Compound  Space group  Case  Method  Remark  Lowest principal value of the migration dipole tensor, P_saddle − ⟨P_ground⟩ with the ground state averaged over its orientations (positive when it dilates the lattice) [eV]  Intermediate principal component of the activation elastic dipole, saddle point minus orientation-averaged ground state (positive if it expands the crystal) [eV]  Maximum eigenvalue of the elastic dipole difference P_saddle − ⟨Pgs⟩, with ⟨ ⟩ the average over orientations (positive = expansive) [eV]
zincblende InP  F-43m, cubic  diffusion of interstitial antimony, path: the lowest for long-range travel, charge +1  r²SCAN  a rival form or path lies close; this method missed its lab check  -6.9  -2.0  5.3
anatase O2Ti  I4_1/amd, tetragonal  diffusion of interstitial copper, path: the lowest for long-range travel, charge +1  r²SCAN  not checked against measurements  -3.7  1.7  7.4
ZnTe  F-43m  O migration by the interstitial mechanism, path: the lowest for long-range travel, charge 0  HSE06  not checked against measurements  -1.5  -1.1  1.3
zinc-blende AlAs  F-43m  S migration by the interstitial mechanism, path: the lowest for long-range travel, charge 0  r²SCAN  not checked against measurements  -5.0  4.1  5.0
cubic diamond (C)  -  diffusion of interstitial platinum, path: the lowest for long-range travel, charge 0  HSE06  a rival form or path lies close; the same calculation in r2SCAN missed its lab check  -18.7  -4.4  32.8
zircon (O4SiZr)  -  diffusion of interstitial hydrogen, path: the lowest for long-range travel, charge -1  PBEsol  not checked against measurements  -6.5  -1.7  3.1
Si2N2O  Cmc21  Ni migration by the interstitial mechanism, path: the lowest for long-range travel along one line, charge +1  PBEsol  a rival form or path lies close; the supercell may bias an open shell's anisotropy; not checked against measurements  1.1  2.9  6.1
rhombohedral AlLaO3  -  diffusion of interstitial silver, path: the lowest for long-range travel, charge +2  r²SCAN  rough, as the host's stress is far from linear; the supercell may bias an open shell's anisotropy; depends on the cell's size; not checked against measurements  0.6  5.5  12.0
zincblende SZn  F-43m, cubic  diffusion of interstitial aluminum, path: the lowest for long-range travel, charge +1  r²SCAN  a rival form or path lies close; not checked against measurements  -2.5  -0.6  11.5
cubic CaF2  -  diffusion of interstitial helium, path: the lowest for long-range travel, charge 0  PBEsol  not checked against measurements  2.7  3.0  5.1
Ag  Fm-3m  Zn migration by the vacancy mechanism, path: the lowest for long-range travel, on Ag's site, paired with a vacancy of Ag  RPBE  a rival form or path lies close; the same calculation in PBEsol missed its lab check  -0.1  0.4  4.0
Au  Fm-3m  Ga migration by the vacancy mechanism, path: the lowest for long-range travel, on Au's site, paired with a vacancy of Au  r²SCAN  a rival form or path lies close; the same calculation in PBEsol missed its lab check  0.7  1.0  4.6
HfSiO4  I41/amd  Co migration by the interstitial mechanism, path: the lowest for long-range travel along one line, charge 0  HSE06  a rival form or path lies close; the supercell may bias an open shell's anisotropy; not checked against measurements  -2.4  -0.6  3.4
cubic GaP  -  diffusion of interstitial vanadium, path: the lowest for long-range travel, charge 0  r²SCAN  not checked against measurements  1.7  6.5  6.5
cubic Sc2O3  Ia-3  As migration by the interstitial mechanism, path: the lowest for long-range travel, charge -1  PBEsol  not checked against measurements  -4.6  5.6  11.7
rutile GeO2  -  sulfur–vacancy pair moving on the oxygen sublattice, path: the lowest for long-range travel, charge 0  PBEsol  a rival form or path lies close; not checked against measurements  13.3  28.5  30.5
cubic Ta  Im-3m, cubic  germanium–vacancy pair moving on the tantalum sublattice, path: the lowest for long-range travel  r²SCAN  the same calculation in PBEsol missed its lab check  -3.4  1.8  2.9
cubic BAs  F-43m  C migration by the interstitial mechanism, path: the lowest for long-range travel, charge -2  HSE06  an unconfirmed saddle; not checked against measurements  -10.7  0.2  10.5
cubic AsGa  -  diffusion of interstitial calcium, path: the lowest for long-range travel, charge +2  PBEsol  the same calculation in r2SCAN missed its lab check  -5.6  7.3  7.3
tetragonal rutile O2Sn  -  diffusion of interstitial vanadium, path: the lowest for long-range travel along one line, charge +3  r²SCAN  the supercell may bias an open shell's anisotropy; not checked against measurements  2.6  3.4  3.4
A-La2O3  -  sulfur–vacancy pair moving on the oxygen sublattice, path: the lowest for long-range travel within one plane, charge +2  r²SCAN  not checked against measurements  -0.6  4.8  10.9